Q: What does r2SCAN+rVV10 give for the etch step (*N)2(*NH)Si(NH2) + HCl(g) → (*N)(*NH)SiCl(NH2) + *NH (HCl breaking the Si-N back bond (to *N)) on a-Si$_3$N$_4$ with 4.3 NH$_2$/nm² and 4.3 NH/nm² (Si site with initial Si-N bond lengths of 1.71, 1.71, 1.81 and 1.85 Å, cleavage of the 1.85 Å bond, 1.16 nm² surface cell) (remark: one patch of a glass that a learned potential made; one site of one small amorphous model; the surface is metastable, as it has a lower form)?
A: The highest occupied level of the slab (before the step, relative to vacuum) is -4.52 eV and the lowest unoccupied level of the slab (before the step, relative to vacuum) is -0.78 eV.